crystal, case, functional, remark, result
gas-phase ion-pair formation e⁻ + ReO3(OMe) → ReO3⁻ + OCH3⁺ (rearranged) + e⁻, -, CCSD(T)//ωB97X-D3(BJ), not checked against measurements; some of this molecule's thresholds have a large triples correction, thermochemical threshold energy at 0 K 7.84 eV
reaction Ni(tmeda)Cl2* → Ni(CH3N(CH3)CH2CHN(CH3)CH3)Cl2* + H* on Al/Ni-terminated NiAl(110), tmeda: tetramethylethylenediamine, harmonic transition-state theory on optB88-vdW//rev-vdW-DF2, the same calculation in rev-vdW-DF2 missed its lab check on barriers, "log10 of the forward rate constant in s⁻¹ (200 °C) -8.8; log10 of the forward rate constant in s⁻¹ (300 °C) -4.9; log10 of the forward rate constant in s⁻¹ (400 °C) -2.2; log10 of the backward rate constant in s⁻¹ (300 °C, per site at unit coverages) -9.5; log10 of the reaction probability per collision from the gas (300 °C) -6.5"